First-principles data

| formula | system | theory | remark | shortest Cl–Ga bond length to the surface [angstrom] | max. Cl-Ga bond length (adsorbate-substrate) [angstrom] | height along the surface normal, measured from the adsorbate-free slab's topmost heavy atom [angstrom] |
|---|---|---|---|---|---|---|
| bare β-Ga2O3(010) | Cl atom (bonded to 2 Ga of the surface) of reacted ZrCl4 (split into Cl3Zr (on Ga and O) and Cl (on Ga)), coverage 0.73 per nm² | r2SCAN+rVV10 | the surface is metastable, as it has a lower form; other products may be lower | 2.22 | 2.45 | 1.3 |